1. the gas-phase dissociative electron attachment e⁻ + SiCl2(AsH3) → SiCl2⁻ + AsH3: ωB97M-V//ωB97X-D3(BJ) (remark: not checked against measurements) thermochemical threshold energy at 0 K -0.93 eV
2. gas-phase dissociative ionization e⁻ + MgEt(OH) → Mg(OH)⁺ + C2H5 + 2 e⁻: B2GP-PLYP-D3(BJ)//ωB97X-D3(BJ) (remark: not checked against measurements) thermochemical threshold energy at 0 K 9.81 eV
3. gas-phase dissociative ionization e⁻ + Ru(EtCp)Me → RuMe⁺ + EtCp + 2 e⁻: r2SCAN-D4//ωB97X-D3(BJ) (remark: not checked against measurements; a ground state's spin is unsure) thermochemical threshold energy at 0 K 11.26 eV
4. the gas-phase ion-pair formation e⁻ + HfF(NH2) → Hf(NH2)⁺ + F⁻ + e⁻: r2SCAN-D4//ωB97X-D3(BJ) (remark: not checked against measurements; the spin-orbit correction may lower a closed shell slightly too much) thermochemical threshold energy at 0 K 9.85 eV
5. gas-phase dissociative electron attachment e⁻ + GaMe2(OH) → GaMe(OH) + CH3⁻: ωB97M-V//ωB97X-D3(BJ) (remark: not checked against measurements) thermochemical threshold energy at 0 K 3.13 eV
6. polar dissociation of an isolated GaH3(C2H4) molecule to GaH3⁻ and C2H4⁺ by electron impact: B2GP-PLYP-D3(BJ)//ωB97X-D3(BJ) (remark: not checked against measurements) thermochemical threshold energy at 0 K 10.41 eV
7. ion-pair production in the gas phase (e + SeI3 → SeI2⁺ + I⁻ + e): CCSD(T)//ωB97X-D3(BJ) (remark: not checked against measurements) thermochemical threshold energy at 0 K 5.80 eV
8. electron-impact cracking of C(OH)2 gas to C(OH)⁺ + OH + 2e⁻: B2GP-PLYP-D3(BJ)//ωB97X-D3(BJ) (remark: not checked against measurements) thermochemical threshold energy at 0 K 12.59 eV
9. the gas-phase dissociative electron attachment e⁻ + TiCpBr → TiBr + Cp⁻: CCSD(T)//ωB97X-D3(BJ) (remark: not checked against measurements) thermochemical threshold energy at 0 K 3.10 eV
10. the gas-phase dissociative ionization e⁻ + S(OH)(OEt) → S(OH) + OEt⁺ (rearranged) + 2 e⁻: ωB97M-V//ωB97X-D3(BJ) (remark: not checked against measurements) thermochemical threshold energy at 0 K 9.00 eV
11. gas-phase dissociative ionization e⁻ + Ti(NH2)(NMe2)2 → Ti(NH2)(NMe2) + NMe2⁺ + 2 e⁻: PBE0-D3(BJ)//ωB97X-D3(BJ) (remark: not checked against measurements; a structure keeps a stray imaginary mode; a ground state's spin is unsure; the ion is taken intact, though it has a lower isomer) thermochemical threshold energy at 0 K 12.13 eV
12. gas-phase ion-pair formation e⁻ + RhCp(C2H4)(CO) → RhCp(CO)⁻ + C2H4⁺ + e⁻: r2SCAN-D4//ωB97X-D3(BJ) (remark: not checked against measurements) thermochemical threshold energy at 0 K 10.70 eV